First-principles data

compound  symmetry  case  method  remark  result
layered hexagonal (held flat) GaN with Li on 4.17% of the cation sites and P on 4.17% of the cation sites  -  stress-free, one quasi-random Ga44Li2P2N48 cell  HSE06 on r²SCAN+rVV10 geometries  this method missed its lab check  computed band gap (counting any defect levels) 2.49 eV
amorphous multicomponent oxide with In, Ga and Zn cations in a mole ratio of 5:1:6  -  O atom (bonded to 2 In and 1 Zn at 1.92 to 2.07 Å), melt-quench model no. 5, without defects  r²SCAN with semicore states  such values missed their lab check; a learned potential made the glass  quadrupole coupling C_Q of ¹⁷O 3.74 MHz
the aqueous cleavage of the Zr-O bond of Zr(OH)3-OZr(OH)3 (a cluster model of ZrO2) by acetic acid  -  3 further explicit waters, etchant at 1 mol/L, a path on which the metal first binds the new group  ωB97M-V/SMD//B3LYP-D4  this method missed its lab check; includes the metal's uptake of water; the metal may hold too few waters; forms with a further bridge, which can be much lower, were left out  electronic energy of the reactant complex relative to the separated reactants -147.8 kJ/mol; electronic energy of the first transition state relative to the separated reactants (Zr-O forms and H transfer) -134.4 kJ/mol; electronic energy of the first intermediate relative to the separated reactants (with the bond whole and a new group other than water on the metal) -182.3 kJ/mol; electronic energy of the second transition state relative to the separated reactants (H transfer) -146.4 kJ/mol; electronic energy of the second intermediate relative to the separated reactants (with the bond whole and a new group other than water on the metal) -150.8 kJ/mol; electronic energy of the third transition state relative to the separated reactants (Zr-O breaks) -139.4 kJ/mol
*CH3OH + *I → *CH3O + *HI on Mo(111)  -  -  harmonic transition-state theory on r²SCAN+rVV10//rev-vdW-DF2  the same calculation in rev-vdW-DF2 missed its lab check on barriers  log10 of the forward rate constant in s⁻¹ (200 °C, per site at unit coverages) -1.3; log10 of the forward rate constant in s⁻¹ (300 °C, per site at unit coverages) 1.2; log10 of the forward rate constant in s⁻¹ (400 °C, per site at unit coverages) 3.0; log10 of the backward rate constant in s⁻¹ (300 °C, per site at unit coverages) 12.5
amorphous Ga-Zn-O with Ga:Zn = 1:5  -  O atom (bonded to 4 Zn; 3.73 Å from the defect) at an O vacancy holding one H (charge +1; as H on metal; the missing O was bonded to 4 Zn; nearest metals Zn at 1.8 Å, Zn at 1.9 Å, Zn at 2.6 Å, Zn at 2.7 Å and Zn at 3.1 Å)  LAK on r²SCAN geometries  such values missed their lab check; a learned potential made the glass  quadrupole coupling C_Q of ¹⁷O -2.37 MHz
amorphous In-Zn-O with In:Zn = 1:3  -  O atom (bonded to 1 In and 3 Zn; 3.64 Å from the defect) at interstitial H (charge +1; as a hydroxyl; nearest metals Zn at 2.4 Å, Zn at 2.4 Å, Zn at 2.5 Å, Zn at 2.5 Å and In at 3.0 Å)  r2SCAN meta-GGA  such values missed their lab check; a learned potential made the glass; includes a lasting rearrangement of the glass; the sign means little, as η is near 1  quadrupole coupling C_Q of ¹⁷O 1.62 MHz; field-gradient asymmetry η 1
excess Ag atom in non-crystalline W39Si23N38  -  seeded in the largest open-volume sites and relaxed, site-averaged  PBEsol on r²SCAN geometries  the same calculation in r2SCAN missed its lab check; a learned potential made the glass; an estimate, as the glass settled further at some sites; some hops end in hardly any well; single hops understate the barrier to diffusion  solution energy at the easiest hop's saddle (against bulk Ag) 2.53 eV
Mo2C  Pbcn  dissolved Au, rich limits set by the pure elements or spontaneous vacancies, ignoring other compounds  RPBE on r²SCAN geometries  the same calculation in r2SCAN missed its lab check  equilibrium activation energy of diffusion by Mo vacancies, from its most stable site (Mo-rich) 4.79 eV; equilibrium activation energy of diffusion by Mo vacancies, from its most stable site (C-rich) 4.52 eV